Computed values

[r²SCAN+D4] (010)-oriented AgSr5O6 surface (C2/m, #12), t_film = 15.8 Å: mean density of states in a window of roughly ±0.2 eV centred on EF = 0.260 states/eV per atom
[DFT-r2SCAN] ZrSc2N2 (R-3m, #166): lattice parameter a = 3.236 Å, lattice parameter c = 23.93 Å
[HSE03] Ti4Ru (R-3m), (10-10) surface, 7.7 Å film: WF = 3.45 eV
[DFT-HSE06] Cd2Ag3CuSi2S4Te4 (C2, #5): energy of mixing ΔE_mix (reference states: Cu2CdSiS2Te2 and Ag2CdSiS2Te2, both in space group Fmm2) = 4.245 meV/atom
[DFT (LDA)] Al3Ga2In3P8 (Pm, #6), neutral oxygen interstitial (O_i), 32 atoms per supercell: calculated widest band gap in the vicinity of the Fermi level = 1.066 eV, calculated E_LUMO − E_HOMO = 1.066 eV
[DFT-r2SCAN] Al4Cu4WTa3 (Cm, #8), zirconium replacing tantalum (Zr_Ta) (next to 5 Al, 7 Cu, 3 Ta and 1 W), 16.7% Zr substitution: lattice parameter a = 8.505 Å, cell length b = 5.022 Å, lattice parameter c = 8.037 Å, avg. dopant–NN distance (16 neighbors) = 2.959 Å, lattice volume change on a per-atom basis = 1.536 %
[N12] In3Pd4Mg (I4/mmm, #139), cadmium replacing magnesium (Cd_Mg), 1-in-4 replacement: mean density of states in a window of roughly ±0.4 eV centred on EF = 0.347 states/eV per atom
[DFT-r2SCAN] Sn2F3Cl (P213), S substituting for Cl, 1 in 4: total magnetic moment per cell = 1 μ_B, highest spin magnetic moment among all atomic sites = 0.462 μ_B
[DFT (LDA)] Mg4STe3 (Pmm2, #25), neutral tellurium-on-sulfur antisite (Te_S), 32-atom supercell, referenced to the pure elements: formation enthalpy = 1.29 eV
[DFT-r2SCAN] Al4Pt4Ba, (101) surface slab, ≈8-Å-thick layer with the outermost Al substituted by In, indices in the ordered crystal's lattice basis: mean density of states in a window of roughly ±0.2 eV centred on EF = 0.465 states/eV per atom
[r²SCAN+SOC] Nb5Ba2O9 (P4/mmm, #123), antimony replacing niobium (Sb_Nb) (5-fold site), 1-in-10 replacement (remark: doubtful: it includes the strain energy of another functional's geometry): energy of substitution = 5.25 eV
[DFT-r2SCAN] Pt12NbTi3 (P4/mmm, #123), neutral platinum-on-titanium antisite (Pt_Ti) (site 1 of 2), 32 atoms per supercell: average displacement of first-nearest-neighbor atoms away from the defect site = 0.035 Å, maximum host-atom displacement = 0.099 Å